DFT results

Compound; System; Theory; Remark; Lowest formation energy plus long-range migration barrier (charge +1) [eV]
amorphous indium magnesium oxide (In:Mg = 5:1 in atomic ratio) with interstitial hydrogen; 145-atom cell, configuration 3, Fermi energy at the conduction band edge, ½H₂ reference; HISS; "a learned potential made the glass; the activation energy is too high, to judge by measurements on In-Ga-Zn oxides"; 0.29
amorphous indium tungsten oxide (In:W = 14:1 in atomic ratio) with interstitial hydrogen; 156-atom cell, configuration 2, Fermi energy at the conduction band edge, ½H₂ reference; HISS; "a learned potential made the glass; the activation energy is too high, to judge by measurements on In-Ga-Zn oxides"; 0.34
interstitial H in amorphous In-Si oxide (In:Si = 14:1); 152-atom sample no. 1, Fermi level at the conduction band minimum, against ½H2; HSE06 (relaxed in HSE06); "a learned potential made the glass; the activation energy is too high, to judge by measurements on In-Ga-Zn oxides"; -0.15